Simulation summary

Compound; Case; Theory; Remark; Result
methylated amorphous SiO2 (a model of SiOCH), with 2.8 Si-CH3 and 1.4 OH per nm²; "reaction C4H11O3Si* + H2 → Si(nBu)(OH)3 + H* at a full inhibitor layer of butyltrihydroxysilane (bound by Si(nBu)(OH)3 → SiC4H11O3* + H*; 2.8 per nm²), 1.45 nm² cell, gas at 10 Pa"; transition-state theory on r2SCAN+rVV10; "this method missed its lab check on layers' densities and losses; one patch of a glass that a learned potential made; the slab may have a lower form"; "lg(r_net / s⁻¹) per site, competing pathways excluded, T = 150 °C -27.8; lg(r_net / s⁻¹) per site, competing pathways excluded, T = 250 °C -22.0; lg(r_net / s⁻¹) per site, competing pathways excluded, T = 350 °C -18.0; lg(r_net / s⁻¹) per site, competing pathways excluded, T = 450 °C -15.2"
non-crystalline HfO2 with 6.7 surface OH groups per square nanometer; "reaction O-[C3H9Si]* + InMe3 → O-InMe2* + [C3H9Si]Me (InMe3 = trimethylindium) at a full inhibitor layer of (dimethylamino)trimethylsilane (bound by SiMe3(NMe2) + H* → SiC3H9* + C2H7N; 2.5 per nm²), less one molecule per cell,, 1.19 nm² cell, gas at 10 Pa"; transition-state theory on r2SCAN+rVV10; "not checked against measurements; one patch of a glass that a learned potential made; with estimated vibrations"; "lg(r_net / s⁻¹) per site, competing pathways excluded, T = 150 °C -17.0; lg(r_net / s⁻¹) per site, competing pathways excluded, T = 250 °C -14.3; lg(r_net / s⁻¹) per site, competing pathways excluded, T = 350 °C -12.4"
bare Cu(111); "reaction [C6H6N]* + HfCp(OMe)3 → OMe* + [C6H6N]Hf(C5H5)(OMe)2 (HfCp(OMe)3 = (cyclopentadienyl)trimethoxohafnium) at a full inhibitor layer of aniline (bound by aniline → C6H6N* + ½ H2; 5.4 per nm²), 1.48 nm² cell, gas at 10 Pa"; transition-state theory on rev-vdW-DF2//r2SCAN+rVV10; "not checked against measurements; a surface atom is drawn up, over an unknown barrier; no saddle was found; the products lie above the transition state; with estimated vibrations"; "lg(r_net / s⁻¹) per site, competing pathways excluded, T = 150 °C -17.1; lg(r_net / s⁻¹) per site, competing pathways excluded, T = 250 °C -13.2; lg(r_net / s⁻¹) per site, competing pathways excluded, T = 350 °C -10.5"
bare TiN(100); "reaction [C4H7O]* + MoO2Cl2 → Cl* + [C4H7O]MoO2Cl* at a full inhibitor layer of butanal (bound by butanal → C4H7O* + ½ H2; 5.6 per nm²), 1.78 nm² cell, gas at 10 Pa"; transition-state theory on rev-vdW-DF2//r2SCAN+rVV10; "not checked against measurements; from a constrained structure, not a true saddle; its electronic state is in doubt; the top may be a constrained point on the way into the layer; with estimated vibrations"; lg(r_net / s⁻¹) per site, competing pathways excluded, T = 250 °C -8.9
bare W(110); "reaction [C7H5O2]* + MoCl5 → Cl* + [C7H5O2]MoCl4* at a full inhibitor layer of benzoic acid (bound by PhCOOH → C7H5O2* + ½ H2; 2.0 per nm²), 1.48 nm² cell, gas at 10 Pa"; transition-state theory on rev-vdW-DF2//r2SCAN+rVV10; "not checked against measurements; from a constrained structure, not a true saddle; the product can fall back, so it assumes a further step that takes 1 s; with estimated vibrations"; "lg(r_net / s⁻¹) per site, competing pathways excluded, T = 250 °C -1.6; lg(r_net / s⁻¹) per site, competing pathways excluded, T = 400 °C -4.3; lg(r_net / s⁻¹) per site, competing pathways excluded, T = 550 °C -6.0"
bare Ru(0001); "reaction [C4H7O]* + HfCp2Me2 → Me* + [C4H7O]Hf(C5H5)2Me* (HfCp2Me2 = bis(cyclopentadienyl)dimethylhafnium) at a full inhibitor layer of butanal (bound by butanal → C4H7O* + ½ H2; 3.8 per nm²), less one molecule per cell,, 1.57 nm² cell, gas at 10 Pa"; transition-state theory on optB88-vdW//r2SCAN+rVV10; "not checked against measurements; from a constrained structure, not a true saddle; the product can fall back, so it assumes a further step that takes 1 s; with estimated vibrations"; "lg(r_net / s⁻¹) per site, competing pathways excluded, T = 150 °C 4.1; lg(r_net / s⁻¹) per site, competing pathways excluded, T = 250 °C 3.8; lg(r_net / s⁻¹) per site, competing pathways excluded, T = 350 °C 1.1"